Computed values

crystal  space group  system  functional  surface energy per unit area [J m⁻²]
Sc2S2Se  #119  (100) facet, 3.8 Å thin film  PET-OMat-S (machine-learned potential)  0.5